First-principles data

* Mg₂STe [P3m1]: mTASK calculated smallest direct gap 4.370 eV
* BeZnS2 [I-42d]: vdW-DF-cx calculated smallest direct gap 3.107 eV